Computed values

vanadium(III) oxyfluoride [P4_12_12], neutral point defect Li_i, 24-atom supercell, referenced to the pure elements | GGA-PBEsol | ΔE_f -0.51 eV
MgScNi4 [F-43m], neutral point defect Vac_Ni, 24-atom supercell, referenced to the pure elements | HSE (remark: doubtful: it includes the strain energy of another functional's geometry) | ΔE_f 1.71 eV
Li10N3Br [P-6m2], neutral point defect Xe_i, 28-atom supercell, referenced to the pure elements | MS2 | ΔE_f 3.79 eV
W4Mo2C3 [Cm], neutral point defect Vac_W (site 1 of 3), 27-atom supercell, referenced to the pure elements | r²SCAN | ΔE_f 1.59 eV
HfTa5C6 [P-3m1], neutral Hf-on-Ta antisite (site 2 of 3), 48-atom cell, from the pure elements | HSE (remark: doubtful: it includes the strain energy of another functional's geometry) | ΔE_f -0.83 eV
PdAl6Ge2 [P31m], neutral point defect Vac_Ge, 27-atom supercell, referenced to the pure elements | r²SCAN (remark: doubtful: it includes the strain energy of another functional's geometry) | ΔE_f 0.50 eV
Ba2NiGe [R3m], neutral point defect Vac_Ni, 28-atom supercell, referenced to the pure elements | r²SCAN | ΔE_f 0.39 eV
NbSi4C5 [I-4m2], neutral C-on-Si antisite (site 2 of 2), 50-atom cell, from the pure elements | HSE (remark: doubtful: it includes the strain energy of another functional's geometry) | ΔE_f 3.39 eV